DFT results

## PbAt2, sheet
HISS+SOC results
EA: 4.42 eV